Simulation summary

According to RPBE ΔSCF on r2SCAN+rVV10 geometries, a surface Ru atom (bonded to O and 9 Ru, and to C of the adsorbate; 1.0 Å below the adsorbate-free surface's top heavy atom) beside intact adsorbed AlMe3 on Ru(0001)-(2×2) with 0.25 ML of O in hcp sites (0.99 nm⁻² coverage) (remark: its lab check passed, but had no case like this; partly dissociated, with a bond stretched by over 18%; at best metastable, as a reacted form is lower) has a core-level Ru 3d5/2 binding energy (from the Fermi level, calibrated to one measured line) of 280.07 eV and a core-level Ru 3d5/2 binding-energy shift (relative to the substrate's own line) of 0.08 eV.